Simulation summary

According to r²SCAN, tetragonal ordered K0.5Na0.5B5C (I4mm, no. 107) has a mass per unit volume of 2.35 g cm⁻³, a formation energy ΔEcp relative to the most competing phases of 7 meV per atom and a cohesive energy of 5.84 eV per atom.

According to r²SCAN+rVV10, rhombohedral lanthanum thorium antimonide (LaThSb2) (R-3m, no. 166) has a mass per unit volume of 7.67 g cm⁻³, a formation energy ΔEcp relative to the most competing phases of -3 meV per atom, a cohesive energy of 5.37 eV per atom and a density of states at the Fermi level of 0.47 per eV per atom.

According to r²SCAN, orthorhombic lanthanum iridium germanide (La2Ir3Ge4) (Cmcm, no. 63) has a mass per unit volume of 10.77 g cm⁻³, a formation energy ΔEcp relative to the most competing phases of 4 meV per atom, a cohesive energy of 5.85 eV per atom and a density of states at the Fermi level of 0.49 per eV per atom.

According to r²SCAN, tetragonal thorium iridium phosphide (ThIr3P) (I4mm, no. 107) has a mass per unit volume of 16.09 g cm⁻³, a cohesive energy of 7.13 eV per atom and a density of states at the Fermi level of 0.579 per eV per atom.

At the r²SCAN level, trigonal sodium silver palladium chloride (NaAgPdCl6) (P312, no. 149) shows a mass per unit volume of 3.70 g cm⁻³ and a cohesive energy of 2.64 eV per atom.

At the r²SCAN+rVV10 level, orthorhombic barium nickel oxide (BaNiO2) (Cmcm, no. 63) shows a mass per unit volume of 6.14 g cm⁻³, a formation energy ΔEcp relative to the most competing phases of -68 meV per atom and a cohesive energy of 5.32 eV per atom.

At the r²SCAN level, β-Zr2N2S shows a mass per unit volume of 5.52 g cm⁻³, a formation energy ΔEcp relative to the most competing phases of -181 meV per atom and a cohesive energy of 6.77 eV per atom.

According to r²SCAN+rVV10, triclinic KSn(SO4)F (P-1, no. 2) has a mass per unit volume of 3.58 g cm⁻³, a formation energy ΔEcp relative to the most competing phases of 74 meV per atom and a cohesive energy of 4.42 eV per atom.

According to r²SCAN, triclinic cesium rubidium yttrium fluoride (Cs2RbYF6) (P-1, no. 2) has a mass per unit volume of 4.14 g cm⁻³, a formation energy ΔEcp relative to the most competing phases of -6 meV per atom and a cohesive energy of 4.73 eV per atom.

According to r²SCAN+rVV10, M-type LuTaO4 (C2/c) has a mass per unit volume of 9.92 g cm⁻³, a formation energy ΔEcp relative to the most competing phases of -67 meV per atom and a cohesive energy of 7.63 eV per atom. In the lab, LuTaO4 (phase not stated) shows a density of 9.75 g/cm³.

According to r²SCAN, orthorhombic YFe2Al10 intermetallic (Cmcm, no. 63) has a mass per unit volume of 3.91 g cm⁻³, a formation energy ΔEcp relative to the most competing phases of -15 meV per atom, a cohesive energy of 4.10 eV per atom and a density of states at the Fermi level of 0.28 per eV per atom.

According to r²SCAN+rVV10, orthorhombic potassium copper niobium selenide (KCu2NbSe4) (Ama2, no. 40) has a mass per unit volume of 4.72 g cm⁻³, a formation energy ΔEcp relative to the most competing phases of -3 meV per atom and a cohesive energy of 4.18 eV per atom.

According to r²SCAN, orthorhombic BaIrIn2 intermetallic (Cmcm, no. 63) has a mass per unit volume of 8.81 g cm⁻³, a formation energy ΔEcp relative to the most competing phases of -12 meV per atom, a cohesive energy of 3.99 eV per atom and a density of states at the Fermi level of 0.48 per eV per atom.

According to r²SCAN, hexagonal ReZn intermetallic (P-6m2, no. 187) has a mass per unit volume of 14.52 g cm⁻³, a formation energy ΔEcp relative to the most competing phases of 70 meV per atom, a cohesive energy of 4.49 eV per atom and a density of states at the Fermi level of 0.53 per eV per atom.

At the r²SCAN level, orthorhombic CuPS (Pnma, no. 62) shows a mass per unit volume of 4.05 g cm⁻³, a formation energy ΔEcp relative to the most competing phases of 3 meV per atom and a cohesive energy of 3.71 eV per atom.

At the r²SCAN level, tetragonal molybdenum rhenium boride (Mo2ReB2) (P4/mbm, no. 127) shows a mass per unit volume of 11.87 g cm⁻³, a cohesive energy of 6.59 eV per atom and a density of states at the Fermi level of 0.571 per eV per atom.

According to r²SCAN, LiAlSi2O6 (C2/c) has a mass per unit volume of 3.17 g cm⁻³, a formation energy ΔEcp relative to the most competing phases of 7 meV per atom and a cohesive energy of 6.18 eV per atom. In experiments on it, the density is 3.18 g/cm³ (spodumene, single crystal).

At the r²SCAN level, CuGaSnSe4 (I-4) shows a mass per unit volume of 5.36 g cm⁻³, a formation energy ΔEcp relative to the most competing phases of 7 meV per atom and a cohesive energy of 3.38 eV per atom. In experiments on CuGaSnSe4 (tetragonal), the density is 5.49 g/cm³ (experimental).

At the r²SCAN+rVV10 level, SnB4O7 (Pmn21) shows a mass per unit volume of 4.48 g cm⁻³, a formation energy ΔEcp relative to the most competing phases of -21 meV per atom and a cohesive energy of 6.48 eV per atom. Measurements on it find a density of 4.44 g/cm³ (β, calculated from X-ray cell).

According to r²SCAN, MgPtSn (P63mc) has a mass per unit volume of 9.35 g cm⁻³, a formation energy ΔEcp relative to the most competing phases of 142 meV per atom, a cohesive energy of 4.14 eV per atom and a density of states at the Fermi level of 0.35 per eV per atom.

At the r²SCAN+rVV10 level, rhombohedral SnGeO3 (R-3, no. 148) shows a mass per unit volume of 5.44 g cm⁻³ and a cohesive energy of 4.94 eV per atom.

According to r²SCAN+D4, Sc2Br5Cl (Cm) has a mass per unit volume of 3.60 g cm⁻³ and a formation energy ΔEcp relative to the most competing phases of 3 meV per atom.

According to r²SCAN, Be2BC (R3m) has a mass per unit volume of 2.22 g cm⁻³, a formation energy ΔEcp relative to the most competing phases of 600 meV per atom, a cohesive energy of 5.00 eV per atom and a density of states at the Fermi level of 0.14 per eV per atom.

At the r²SCAN level, MgZnGa (P-6m2) shows a mass per unit volume of 5.04 g cm⁻³, a formation energy ΔEcp relative to the most competing phases of 34 meV per atom, a cohesive energy of 2.13 eV per atom and a density of states at the Fermi level of 0.29 per eV per atom.

At the r²SCAN+rVV10 level, NbMo2Al (Ama2) shows a mass per unit volume of 8.22 g cm⁻³, a formation energy ΔEcp relative to the most competing phases of 4 meV per atom, a cohesive energy of 5.89 eV per atom and a density of states at the Fermi level of 0.63 per eV per atom.

According to r²SCAN+rVV10, tetragonal HfGeSe (P4/nmm, no. 129) has a mass per unit volume of 9.81 g cm⁻³, a formation energy ΔEcp relative to the most competing phases of -54 meV per atom, a cohesive energy of 5.57 eV per atom and a density of states at the Fermi level of 0.11 per eV per atom. As measured, it has a density of 9.8 g/cm³ (tetragonal, X-ray density from lattice parameters).

At the r²SCAN level, hexagonal sodium mercury tin antimonide (Na2Hg2SnSb) (P-6m2, no. 187) shows a mass per unit volume of 7.45 g cm⁻³, a formation energy ΔEcp relative to the most competing phases of 82 meV per atom, a cohesive energy of 1.70 eV per atom and a density of states at the Fermi level of 0.35 per eV per atom.

At the r²SCAN level, tetragonal calcium osmium silicide (CaOs2Si2) (I4/mmm, no. 139) shows a mass per unit volume of 9.33 g cm⁻³, a formation energy ΔEcp relative to the most competing phases of -55 meV per atom, a cohesive energy of 6.12 eV per atom and a density of states at the Fermi level of 0.43 per eV per atom.

According to r²SCAN+rVV10, tetragonal PbGeF4 (P4/nmm, no. 129) has a mass per unit volume of 6.85 g cm⁻³ and a cohesive energy of 4.19 eV per atom.

At the r²SCAN level, rhombohedral nickel silicide (NiSi4) (R-3m, no. 166) shows a mass per unit volume of 3.41 g cm⁻³, a formation energy ΔEcp relative to the most competing phases of 50 meV per atom, a cohesive energy of 4.83 eV per atom and a density of states at the Fermi level of 0.20 per eV per atom.

According to r²SCAN+rVV10, BaSrNCl (P21/m) has a mass per unit volume of 4.58 g cm⁻³, a formation energy ΔEcp relative to the most competing phases of 10 meV per atom and a cohesive energy of 4.27 eV per atom.

At the r²SCAN level, YIn2 (P6/mmm) shows a mass per unit volume of 7.00 g cm⁻³, a cohesive energy of 3.52 eV per atom and a density of states at the Fermi level of 0.446 per eV per atom.